Computed values

The reaction [C4H9S]* + InMe3 → Me* + [C4H9S]InMe2 (InMe3 = trimethylindium) at a full inhibitor layer of butanethiol (bound by BuSH + OH* → C4H9S* + H2O; 3.3 per nm²) on a-HfO₂ with a surface OH coverage of 6.7 per nm² (1.19 nm² periodic slab, gas held at 10 Pa) was studied in transition-state theory on ωB97M-V//r2SCAN+rVV10 (remark: not checked against measurements; from a constrained structure, not a true saddle; one patch of a glass that a learned potential made; the products lie above the transition state; with estimated vibrations), where its log10 of the forward rate constant from the adsorbed state (s⁻¹) at 250 °C equals 5.7.